First-principles data

MoMnAs2 in Pmn21, (001) surface, ending in As over Mn by DFT (r2SCAN) → work function 4.84 eV